r2SCAN meta-GGA gives HgTeS3 (P21) an O2 uptake by weight in the first reaction step of 13.2 %.